First-principles data

AM05 gives TaAgS3 in Cmcm, #63 a near-Fermi-level density of states (DOS, window half-width ≈ 0.4 eV) of 0.072 states/eV per atom.
revTPSS gives PdSi in P213, #198 a near-Fermi-level density of states (DOS, window half-width ≈ 0.4 eV) of 0.378 states/eV per atom.
DFT-LDA gives S substituting for N in rock-salt HfN in Fm-3m (1 in 27) a near-Fermi-level density of states (DOS, window half-width ≈ 0.4 eV) of 0.288 states/eV per atom.
r²SCAN gives a Hf-for-Y substitution (Hf_Y) in Ga4YLi in P-6m2, #187 (25% Hf doping) (remark: doubtful) a near-Fermi-level density of states (DOS, window half-width ≈ 0.4 eV) of 0.208 states/eV per atom.
GGA-PBEsol predicts that Ga3AlSr4Ge4 in P-6m2, #187 has a near-Fermi-level density of states (DOS, window half-width ≈ 0.4 eV) of 0.402 states/eV per atom and a highest zone-center phonon frequency of the computed cell of 346.6 cm⁻¹.
AM05 predicts that a Ru-for-Fe substitution (Ru_Fe) in filled skutterudite Fe4SrSb12 (25% Ru doping) (remark: doubtful) has a near-Fermi-level density of states (DOS, window half-width ≈ 0.4 eV) of 0.519 states/eV per atom and an electron spin polarization in an energy window around E_F of -58.09 %.
GGA-PBEsol predicts that a neutral Si-on-Ti antisite defect (Si_Ti) in NiTiSi4 in R-3m, #166 (24 atoms/cell) has a near-Fermi-level density of states (DOS, window half-width ≈ 0.4 eV) of 0.357 states/eV per atom.
GGA-PBE predicts that F substituting for N (next to 3 Hf and 3 Zr) in HfZr2N3 in P-3m1 (1 in 12) has a near-Fermi-level density of states (DOS, window half-width ≈ 0.4 eV) of 0.332 states/eV per atom.